DFT results

trigonal ScInAl$_2$As$_4$ (No. 156)
functional: LDA
lattice constant a: 4.102 Å
lattice constant c: 27.27 Å
density: 4.291 g/cm³
mean distance to the nearest neighbour: 2.500 Å
shortest distance from As to its first shell of neighbours: 2.436 Å
longest distance from As to its first shell of neighbours: 2.632 Å

hexagonal Nb$_5$C$_6$ (No. 193)
functional: PET-OMat-S (machine-learned potential)
shear modulus (Hill average): 124.3 GPa
Young's modulus (Hill average): 317.1 GPa
elastic constant C11: 414.6 GPa
elastic constant C12: 120.2 GPa
elastic constant C13: 169.0 GPa
elastic constant C33: 370.3 GPa